First-principles data

crystal, space group, case, functional, remark, result, experiment
(010)-oriented OsPtO4 surface, "Cmmm, no. 65", 6.4 Å thick film, DFT (PBE), -, ⟨dNN⟩ 1.994 angstrom; height difference between the highest and lowest nuclei in the film 6.821 angstrom; shortest interatomic distance 1.982 angstrom, -
(11-20)-oriented TlAlPAs surface, "P3m1, no. 156", 8.2 Å thick film, DFT (r2SCAN), -, calculated Eg^dir 1.277 eV, -
TiHfO4, Pmn21, -, HSEsol, -, calculated energy gap 4.92 eV, "TiHfO4 (orthorhombic, Pbcn): optical gap = 3.42 eV (film, annealed, indirect allowed transition, XPS Hf:Ti 0.38:0.62, optical absorption)"
(110)-oriented Hf2TiC3 surface, "I4/mmm, no. 139", 11.3 Å thick film, DFT (PBEsol), -, E_vac − EF 4.28 eV, -
pyrite-type CdSe2, "Pa-3, no. 205", "neutral O in an interstitial position, supercell size: 24 atoms, chemical potential limit: Se-rich", DFT (PBEsol), -, formation energy E_f -0.32 eV, -
Ga3PAsSb, "P3m1, no. 156", -, DFT (PBE), -, formation energy per atom -0.26 eV/atom, -
In3Ga3P5Sb, Pm, -, PET-OMat-S (machine-learned potential), -, compression modulus 59 GPa, -
hcp Y, P63/mmc, -, DFT (r2SCAN), -, electronic density of states near the Fermi level (within about 0.2 eV) 1.873 states/eV per atom; mean Fermi speed 2.808 10⁵ m/s, -
ordered W0.5Mo0.5S0.5Se1.5, "Pmn21, no. 31", "neutral vacancy on the Se sublattice (site 3 of 3), 24-atom supercell", rVV10, -, mean outward NN displacement Δr around the defect -0.058 angstrom; maximum host-atom displacement 0.070 angstrom, -
ordered Sn1.5GeSi0.5N4, "Pm, no. 6", "substitutional S on the N site (site 1 of 8), x_S = 6.25%", DFT (r2SCAN), -, lattice constant a 8.677 angstrom; unit cell dimension b 3.184 angstrom; unit cell dimension c 8.422 angstrom; mean dopant-site bond length (CN = 3) 2.316 angstrom; relative change in mean atomic volume 4.450 %, -
ordered Sn0.75Ge0.25S0.25Se1.75, "Pm, no. 6", -, SevenNet-0+D3(BJ) (machine-learned potential), -, formation energy per atom -0.39 eV/atom, -
zirconium nitride, "P63/mmc, no. 194", -, PET-OMat-S (machine-learned potential), -, formation energy per atom -1.47 eV/atom, ZrN (Fm-3m): formation enthalpy = -365.5 kJ/mol (298 K)
Co3NiSi8, "Cmmm, no. 65", "neutral vacancy on the Si sublattice (next to 2 Co and 2 Ni), 24-atom supercell", DFT (PBEsol), -, electronic density of states near the Fermi level (within about 0.4 eV) 0.383 states/eV per atom, -
SnSi3, Pmma, -, DFT (PBE), -, lattice constant a 4.001 angstrom; unit cell dimension b 4.084 angstrom; unit cell dimension c 11.63 angstrom; ρ_calc 3.546 g/cm^3; ⟨dNN⟩ 2.443 angstrom; d_min (non-H atoms only) 2.397 angstrom, -
AgCuPO4, "P21/c, no. 14", "neutral Ag-on-P antisite, 28-atom cell, chemical potentials of the pure elements", DFT (PBEsol), doubtful: the cell isn't fully relaxed, formation energy E_f 8.80 eV, -
ordered NiSe0.5Te0.5, "P4mm, no. 99", -, DFT-LDA, -, compression modulus 68 GPa, -